hydroxylated α-Al2O3(0001) (15.3 bridging OH/nm²), band of the rock of CH3 bonded to Al (mixed with the antisymmetric Al-O stretch of O bonded to three Al; bend of OH bonded to two Al; the highest in wavenumber of 3 such; one mode per cell) at the reacting site after the step O-SiMe3* + Al2Me6 → O-Al2Me5* + SiMe4 (earlier: SiMe3(NMe2) binds at O-H and loses NMe2 as HNMe2), 1.4 nm² surface cell by rev-vdW-DF2 (remark: not checked against measurements; the product may have lower forms) => infrared intensity (per cell, field normal to the surface) 64 km/mol
a free-standing (101) film of 6 cation layers cut from rutile (P42/mnm) GeO2, 2×1 cell, with 2 × (O added as a peroxide) on each face per 46 Å² cell by one-shot HSE06 on r2SCAN+rVV10 orbitals and geometries (remark: this method missed its lab check; the k-mesh can miss a band edge) => ionisation energy (from the bulk band edge, mean of both faces) 9.98 eV
amorphous InGaZnO4 with 6.9 OH per nm², band of the Zr-Cl stretch of Cl bonded to Zr (one mode per cell) at the reacting site after the step O-ZrCl3* + H2O → O-ZrCl2(OH)* + HCl (earlier: ZrCl4 binds at O-H and loses Cl as HCl), 1.2 nm² cell by rev-vdW-DF2 (remark: not checked against measurements; one small patch, and a learned potential made the glass; other bonds also changed, which the equation doesn't show; the product may have lower forms) => infrared intensity (per cell, field normal to the surface) 16 km/mol
gas-phase silylation MoH2Cp2 + Si2Cl6 → MoH(SiCl3)Cp2 + SiHCl3 by PW6B95-D3(BJ)//ωB97X-D3(BJ) (remark: not checked against measurements) => reaction enthalpy at 298 K -94.7 kJ/mol
O-site Cl in amorphous Ga-Zn mixed oxide ([Ga]:[Zn] = 1:5), on a fourfold-coordinated O site with Zn neighbors at 1.82, 2.05, 2.12 and 2.18 Å in the defect-free host by r²SCAN (remark: a learned potential made the glass; not checked against measurements; one site in one model; includes a lasting rearrangement of the glass) => Fermi level, counted upwards from the conduction band minimum, at which the ion takes two electrons and parts into a neutral O vacancy and a distant ion (charge +1) 0.71 eV
OH adsorbed on α-cristobalite SiO2(101) with 4.9 Si-H per nm², coverage 0.61 per nm², reacted: its O on 1 Si, H came loose from the slab, and in the surface 1 Si-H bond opened by RPBE-D3//r2SCAN+rVV10 (remark: not checked against measurements; other products may be lower) => reactive adsorption energy from the gas (negative if exothermic) -1.55 eV
wurtzite AlN (P63mc), Mn on Al's site, net spin 3 μB at charge +1 and 4 μB at charge 0 by HISS (remark: from an extrapolated curve; such barriers missed their lab check, and real ones can be far lower) => classical capture barrier from the configuration-coordinate curves (hole capture at charge 0) 0.18 eV
MgO (magnesium oxide), (B_Mg–Ga_Mg) defect complex, charge +1, spin 1/2, about Cs symmetry, nucleus: O with 1 B at 1.53 Å and 5 Mg at 2.09 to 2.39 Å, 1.53 Å from the atom with the most spin by r2SCAN on HSE06 geometries (remark: this charge is never the stable one; in a test radical the isotropic part was over 25% off the all-electron value) => isotropic ¹⁷O hyperfine coupling a -70.4 MHz, axial ¹⁷O hyperfine coupling b (A∥ = a + 2b) -6.12 MHz
gallium replacing one tantalum atom 0.6 Å below the nitrogen-terminated (10-11) face of ε-phase TaN, optimized geometry has Ga off its nominal site by BEEF-vdW on rescaled rev-vdW-DF2 geometries (remark: the same calculation in rev-vdW-DF2 missed its lab check on pure metals) => substitution energy (Ga taken from gaseous GaH3 minus 3/2 H2, Ta returned to solid Ta) -0.44 eV, segregation energy (from the like site 3.7 Å deep, negative if this site is favored) -3.31 eV
SnF4(001) slab, reaction Sn(en)* + 4 F* → Sn vacancy + SnF4(en)(g) (en = ethylenediamine) at a top Sn atom (originally bonded to 6 F), 1.65 nm² supercell by ωB97M-V//r2SCAN+rVV10 (remark: not checked against measurements) => desorption energy of the etch product 4.53 eV
gas-phase reaction Al(C2H5)3 + HBr → Al(C2H5)2Br + C2H6 by PBE0-D3(BJ)//ωB97X-D3(BJ) (remark: the same calculation in ωB97M-V missed its lab check on activation energies) => activation enthalpy at 298 K (from separated reactants, singlet path) -23.4 kJ/mol
HfZrO4 (Pc), F on O's site next to Ta on Hf's site, polar orthorhombic phase, Hf and Zr in alternate (001) planes, charge -1, spin 1/2, on the O site with 2 Hf and 2 Zr at a mean 2.19 Å, about C1 symmetry, nucleus: Zr with 7 O at 2.04 to 2.31 Å, 3.17 Å from the atom with the most spin by r2SCAN on HSE06 geometries (remark: hardly checked against measurements for such a metal; this charge is never the stable one; the isotropic part lacks core polarization; in a test radical the isotropic part was over 25% off the all-electron value) => axial ⁹¹Zr hyperfine coupling b (A∥ = a + 2b) -4.58 MHz
the aqueous cleavage of the B-O bond of B(OH)2-OSi(OH)3 (a cluster model of borosilicate glass) by HF, 4 further explicit waters, etchant at 1 mol/L, associative path by ωB97M-V/SMD//B3LYP-D4 (remark: this method missed its lab check) => Gibbs energy barrier at 25 °C (largest rise from the reactants or any minimum reached first) 49.6 kJ/mol, log10 of the Eyring rate per bond in s⁻¹ (25 °C, 1 mol/L of etchant) 4.1, log10 of the second-order Eyring rate constant per bond in L mol⁻¹ s⁻¹ (25 °C, dilute limit) 4.1
GaN(10-10) with all top-layer Ga capped by one F and all top-layer N by one H, plus 1.0 adsorbed HF per nm², reaction HF(g) → HF(surface, split or whole), 0.99 nm² supercell by HSE06//r2SCAN+rVV10 (remark: not checked against measurements) => mean reaction energy (from zero up to this coverage) -0.41 eV
a-In-Zn-O (cation ratio In:Zn = 1:2), O atom (bonded to 2 In and 2 Zn; 3.29 Å from the defect) at an O vacancy holding two H (charge +2; as one H on metal and a hydroxyl; the missing O was bonded to 1 In and 3 Zn; nearest metals Zn at 1.9 Å, Zn at 2.0 Å, In at 2.2 Å, Zn at 2.2 Å and Zn at 2.8 Å) by r²SCAN (remark: not checked against measurements; a learned potential made the glass; without the cell's charged background, about 0.2 eV higher per unit of positive charge; with the core hole its sign may differ) => initial-state O 1s binding-energy shift (relative to its element's mean in the defect-free film) 0.67 eV, initial-state O 1s binding-energy shift (relative to the same atom without the defect) 0.38 eV
Ni substituting for W at the (112)[1-10] symmetric tilt grain boundary in C11b WSi2, most stable site, one solute atom per 0.82 nm² by r²SCAN => shortest Ni-Si distance from the solute 2.36 Å, shortest Ni-W distance from the solute 2.97 Å, Bader charge of the Ni solute -0.26 e, Voronoi volume of the Ni solute 13.4 Å³